First-principles data

Formula & System & Theory & Remark & Migration barrier E$_m$, [010] direction [eV] & Migration barrier E$_m$, [$\bar{1}$00] direction [eV] & Minimum migration barrier over directions, relative to the bulk value [eV] & Migration barrier in the easiest direction minus the bulk's, plus the segregation energy [eV] \\
\hline
diffusion of the Cu vacancy along the coincidence interface of Al-terminated θ-CuAl2(001) with Ta-terminated WC-type TaN(0001) & matched at 3:15 surface cells, rotated by 15°, TaN strained by 0.1% and -3.7% & PBEsol & the same calculation in r2SCAN missed its lab check; an idealized interface & 1.05 & 1.05 & 0.27 & -0.34 \\